Q: What does PBEsol ΔSCF on r2SCAN+rVV10 geometries give for a C atom (bonded to O and 2 C, and to Ru of the surface; C-O 1.42 Å, C-C 1.44 to 1.50 Å, C-surface Ru 2.11 Å) of intact adsorbed hexafluoroacetylacetone (enol) on uncovered (0001) face of ruthenium (coverage 0.99 per nm²) (remark: its lab check passed, but had no case like this)?
A: The binding energy E$_{b}$ of the carbon 1s level with respect to the Fermi energy after calibration to one experimental line is 285.96 eV.

Task: estimate the HSE06 ΔSCF on r2SCAN+rVV10 geometries result for a C atom (bonded to 2 H, C and Al; C-C 1.54 Å, C-Al 1.98 Å) of intact adsorbed Al(iBu)3 on (101)-oriented α-cristobalite SiO$_{2}$ with a single-silanol surface concentration of 4.9 × 10¹⁴ cm⁻² (coverage 0.61 per nm²) (remark: its lab check passed, but had no case like this).
Answer: C 1s core-electron binding energy (CEBE) from the adsorbate-free substrate's vacuum level on a scale anchored to one measured line 288.01 eV

Q: What does RPBE ΔSCF on r2SCAN+rVV10 geometries give for a C atom (bonded to 3 C, and to Mo of the surface) of intact adsorbed benzaldehyde on uncovered (110) face of molybdenum (coverage 0.89 per nm²) (remark: its lab check passed, but had no case like this)?
A: The binding energy E$_{b}$ of the carbon 1s level with respect to the Fermi energy after calibration to one experimental line is 284.55 eV.

Task: estimate the PBEsol ΔSCF on r2SCAN+rVV10 geometries result for a C atom (bonded to 2 H, C and Zn; one of 2 alike) of intact adsorbed ZnEt2 on hydroxylated α-Al$_{2}$O$_{3}$(0001) surface with 15.3 bridging OH groups per nm² (coverage 0.73 per nm²) (remark: its lab check passed, but had no case like this).
Answer: C 1s core-electron binding energy (CEBE) from the adsorbate-free substrate's vacuum level on a scale anchored to one measured line 288.03 eV